Calculations on monoclinic (P21/c) Hf0.5Zr0.5O2 with Sc on 18.8% of the cation sites and compensating vacancies on 4.69% of the O sites (stress-free, one quasi-random Hf13Zr13Sc6O61 cell) with r²SCAN+rVV10 yield a mean Z* of Sc of 3.86 e, a mean Z* of Hf of 5.09 e, a mean Z* of Zr of 5.16 e and a mean Z* of O of -2.56 e.
Calculations on the initial uptake of tricarbonyl(trimethylenemethane)ruthenium after the inhibitor bis(dimethylamino)dimethylsilane (100 Pa; a full layer wherever it stays) on disordered RuO2 layer on Ru(0001), with 3.8 OH per nm² (a model of ruthenium's native oxide) versus methylated amorphous SiO2 (a model of SiOCH), with 2.8 Si-CH3 and 1.4 OH per nm² (gas-phase precursor at a pressure of 10 Pa) with transition-state theory on rev-vdW-DF2//r²SCAN+rVV10 (no better than guessing on published processes) (remark: this method missed its lab check on sticking probabilities; first steps on ideal surfaces, not a film's selectivity; one patch of a glass that a learned potential made; the limits are for a further step that takes 1 s or no time; the slab may have a lower form; this approach missed its lab check on selectivity; uptake on SiOCH may be too high; uptake on oxidised Ru is rough) yield a lower limit of log10(uptake rate on oxidized Ru / uptake rate on SiOCH) at 150 °C of -2.7, a lower limit of log10(uptake rate on oxidized Ru / uptake rate on SiOCH) at 250 °C of -1.5, a lower limit of log10(uptake rate on oxidized Ru / uptake rate on SiOCH) at 350 °C of -1.3, an upper end of the estimated range of log10 of the oxidized Ru to SiOCH uptake rate ratio at 150 °C of 1.1, an upper end of the estimated range of log10 of the oxidized Ru to SiOCH uptake rate ratio at 250 °C of 0.8 and an upper end of the estimated range of log10 of the oxidized Ru to SiOCH uptake rate ratio at 350 °C of 0.5.
With r²SCAN+rVV10//rev-vdW-DF2, we obtain for the reaction TiCpCl3(g) + 15/2 [AlH(CH3)2]2(g) → Al3Ti(s) + AlCp(g) + 10 Al(CH3)3(g) + AlCl3(g) + 15/2 H2(g) (remark: this method missed its lab check, putting depositions too far uphill) an E_elec(products) − E_elec(reactants) of 6.80 eV, a thermodynamic driving force as ΔG of reaction at 200 °C, each gas at 1 bar of -1.21 eV, a thermodynamic driving force as ΔG of reaction at 300 °C, each gas at 1 bar of -2.73 eV and a thermodynamic driving force as ΔG of reaction at 400 °C, each gas at 1 bar of -4.24 eV.
With RPBE//rev-vdW-DF2, we obtain for CO adsorbed on the Mo(111) surface (remark: the same calculation in rev-vdW-DF2 missed its lab check on binding energies) a ΔG_ads (harmonic approximation, 200 °C, 10 Pa) of -0.25 eV, a ΔG_ads (harmonic approximation, 300 °C, 10 Pa) of -0.01 eV and a ΔG_ads (harmonic approximation, 400 °C, 10 Pa) of 0.23 eV.